Simulation summary

Calculations on Rb7Ni2F11 (I4/mmm) with r²SCAN+U yield an E_form of -2.78 eV atom⁻¹.